Within PBE+D3(BJ), S2 W1 [No. 194] (+2% isotropic strain within the (0001) plane) is found to have an energy relative to the unstrained structure of 12.37 meV atom⁻¹ and a mean in-plane stress (negative in compression) of 5.634 GPa.